Computed values

| crystal | functional | remark | result |
|---|---|---|---|
| CaRu on amorphous ZrO2 | r2SCAN with HSE06 band edges | a learned potential made the glass; doubtful | ΦBp 4.32 eV |
| NiTi on amorphous HfSiO4 | r2SCAN with HSE06 band edges | a learned potential made the glass; doubtful | ΦBp 4.82 eV |
| a-HfO₂/Ti₃Ru interface | r2SCAN with HSE06 band edges | a learned potential made the glass; doubtful | ΦBp 4.26 eV |
| a-HfO₂/Sb₃Zr interface | r2SCAN with HSE06 band edges | a learned potential made the glass; doubtful | ΦBp 3.59 eV |
| a-ZrO₂/Ti₃Pb interface | r2SCAN with HSE06 band edges | a learned potential made the glass; doubtful | ΦBp 4.15 eV |
| a-ZrO₂/NiTi interface | r2SCAN with HSE06 band edges | a learned potential made the glass; doubtful | ΦBp 4.05 eV |
| a-Al₂O₃/Ga₃Al interface | r2SCAN with HSE06 band edges | a learned potential made the glass; doubtful | ΦBp 4.51 eV |
| Ta (100)/ML PbI₂ | r2SCAN+rVV10 with HSE06 band edges | the sheet didn't stay whole; this method failed a lab check: a barrier's change between two contacts, against spectra | ΦBp 1.28 eV |
| amorphous MgTiO3 on 4H-SiC | r2SCAN with hybrid band edges | a learned potential made the glass | valence band offset (VBO, barrier for holes) 2.60 eV |
| a-SiO₂/LaPt interface | r2SCAN with HSE06 band edges | a learned potential made the glass; doubtful | ΦBp 6.21 eV |
| a-Mg₀.₈Si₀.₂O₀.₇₃N₀.₃₁/GaN heterojunction | r2SCAN with hybrid band edges | a learned potential made the glass | valence band offset (VBO, barrier for holes) 0.0830 eV |
| a-AlO₁.₂₉N₀.₁₄/GaN heterojunction | r2SCAN with hybrid band edges | a learned potential made the glass | valence band offset (VBO, barrier for holes) 1.02 eV |
| a-HfSiO₄/Ti₃Pt interface | r2SCAN with HSE06 band edges | a learned potential made the glass; doubtful | ΦBp 4.81 eV |
| a-Mg₀.₈Nd₀.₂O₁.₁/GaN heterojunction | r2SCAN with hybrid band edges | a learned potential made the glass; 4f levels left out | valence band offset (VBO, barrier for holes) 1.50 eV |
| a-HfO₂/AlLu interface | r2SCAN with HSE06 band edges | a learned potential made the glass; doubtful | ΦBp 4.54 eV |
| a-HfSiO₄/RuSi₃ interface | r2SCAN with HSE06 band edges | a learned potential made the glass; doubtful | ΦBp 4.35 eV |
| MoW on amorphous HfO2 | r2SCAN with HSE06 band edges | a learned potential made the glass; doubtful | ΦBp 3.98 eV |
| amorphous Y0.8In0.2O1.5 on 4H-SiC | r2SCAN with hybrid band edges | a learned potential made the glass | valence band offset (VBO, barrier for holes) 2.31 eV |
| Sc3Ca on amorphous Al2O3 | r2SCAN with HSE06 band edges | a learned potential made the glass; doubtful | ΦBp 4.96 eV |
| a-Y₀.₆Ge₀.₄O₁.₇/GaN heterojunction | r2SCAN with hybrid band edges | a learned potential made the glass | valence band offset (VBO, barrier for holes) 1.30 eV |